Simulation summary

We ran r2SCAN on Hf2CSn MAX phase and found that its density of states within about 0.4 eV of the Fermi level is 0.334 states/eV per atom.